First-principles data

| crystal | method | remark | result |
|---|---|---|---|
| one Ru atom on free-standing monolayer 1H-WS2 with one W vacancy | HSE06+rVV10 on r2SCAN+rVV10 geometries | not checked against measurements; a trap on the path costs more to leave; leaving the opening costs more | ΔE‡ for passage through the sheet, relative to the landing site 0.23 eV |
| one Mo adatom on free-standing graphene with an isolated C vacancy at a biaxial tensile strain of 2% | HSE06+rVV10 on r2SCAN+rVV10 geometries | not checked against measurements; leaving the opening costs more | ΔE‡ for passage through the sheet, relative to the landing site 3.70 eV |
| one Ag atom on free-standing pristine monolayer GaSe | HSE06+rVV10 on r2SCAN+rVV10 geometries | not checked against measurements | ΔE‡ for passage through the sheet, relative to the landing site 1.32 eV |
| one Mo atom on free-standing monolayer 1H-MoS2 with one S vacancy in the upper face, at 2% biaxial tension | rev-vdW-DF2 on r2SCAN+rVV10 geometries | not checked against measurements; the top is a crossing of two electronic states | penetration barrier from above, relative to the landing site 2.61 eV; energy barrier for penetration through the sheet from below, measured from the landing site 0.32 eV |